DFT results

HSE06 on r2SCAN geometries run on hexagonal SiC (4H, P6₃mc) with 1.3×10²¹ V atoms/cm³ occupying 2.78% of the Si positions, periodic array of neutral dopants, site beside 4 C (quasi-cubic), at the undoped r2SCAN lattice, site symmetry m, no spin-orbit coupling (remark: not checked against measurements; another form is close in energy, and other methods may prefer it) finished: average majority-spin V d-level energy in the conduction band above the valence-band edge = 3.71 eV, bottom of the majority-spin V d level in the conduction band, above the valence band edge = 3.38 eV, majority-spin V d CB resonance, upper edge above Ev = 4.23 eV, filling of the majority-spin V d level in the conduction band = 0.0 %, V-projected weight of the spin-majority V d states in the conduction band = 45 %
HSE06 on r2SCAN geometries run on Si₃Ge in the P-4m2 structure with 2.08% substitution of Si by V (7.5×10²⁰ cm⁻³), ordered alloy, periodic array of neutral dopants, site beside 2 Si and 2 Ge, at the undoped r2SCAN lattice, site symmetry mm2, no spin-orbit coupling (remark: not checked against measurements; another form is close in energy, and other methods may prefer it) finished: average majority-spin V d-level energy in the conduction band above the valence-band edge = 1.34 eV, bottom of the majority-spin V d level in the conduction band, above the valence band edge = 0.98 eV, majority-spin V d CB resonance, upper edge above Ev = 1.82 eV, filling of the majority-spin V d level in the conduction band = 0.0 %, V-projected weight of the spin-majority V d states in the conduction band = 57 %